DFT results

| Crystal | Symmetry | Case | Functional | Result |
|---|---|---|---|---|
| stannite Cu2HgSnTe4 | - | - | HSE06+D3 | ΔH_f -0.19 eV atom⁻¹ |
| ordered BeSn0.875Si0.125As1.5P0.5 | P1, no. 1 | (12-1) facet | r2SCAN meta-GGA | γ_surf 0.91 J/m^2 |